First-principles data

compound; symmetry; system; method; remark; net p spin on the atom (in its PAW sphere) [electrons]
monoclinic zirconia; -; Ti_Zr–Ge_Zr pair, charge +1, spin 1/2, about C1 symmetry, nucleus: O with 3 Zr at 2.12 to 2.22 Å and 1 Ti at 2.37 Å, 2.51 Å from the atom with the most spin; HSE; a lower, rearranged state exists; 0.016
alpha-alumina; R-3c, rhombohedral; Cu_i–N_O pair, charge +2, spin 1, about C1 symmetry, nucleus: O with 4 Al at 1.86 to 1.99 Å, 4.59 Å from the atom with the most spin; HSE; -; 0.019
ferroelectric orthorhombic hafnium oxide; -; O_i–Zr_Hf pair, charge -1, spin 1/2, about C1 symmetry, nucleus: O with 3 Hf at 2.03 to 2.18 Å, 2.37 Å from the atom with the most spin; HSE; "this charge is never the stable one; the electron may be partly the host's own"; 0.014